PBEsol gives Al substituting for Co at the Σ9 (221)[1-10] symmetric tilt grain boundary in fluorite CoSi2 (areal solute density 1/1.27 nm⁻²) (remark: not checked against measurements) a ΔE_seg for the lowest-energy segregation site, bulk CoSi2 substitutional reference (negative = attractive) of -0.87 eV.